{"formula": "Sr2BiVO6", "sg": "#123", "xc": "DFT (PBEsol)", "remark": "not the ground state", "density of states within about 0.2 eV of the Fermi level [states/eV per atom]": 0.269, "spin polarisation near the Fermi level [%]": 68.76, "largest spin moment on one atom [μB]": 0.814}
{"formula": "AlB3As4", "sg": "#44", "xc": "r2SCAN+D3(BJ)", "remark": "doubtful", "density of states within about 0.2 eV of the Fermi level [states/eV per atom]": 0.041}
{"formula": "Ti4CN3", "sg": "C2/m", "case": "+2.25% biaxial strain in the (001) plane", "xc": "DFT (r2SCAN)", "density of states within about 0.2 eV of the Fermi level [states/eV per atom]": 0.373, "energy relative to the unstrained cell [meV/atom]": 17.74, "mean in-plane stress, positive in tension [GPa]": 12.81}
{"formula": "B2 AuCd", "sg": "Pm-3m", "measured": "C11 90.3 GPa (bcc, single crystal, ordered), C12 82.9 GPa (bcc, ordered, single crystal), C44 43.9 GPa (bcc, single crystal, ordered)", "xc": "rVV10", "density of states within about 0.2 eV of the Fermi level [states/eV per atom]": 0.258, "mean Fermi velocity [10⁵ m/s]": 14.94, "elastic constant C11 [GPa]": 90.50, "elastic constant C12 [GPa]": 90.33, "elastic constant C44 [GPa]": 35.64}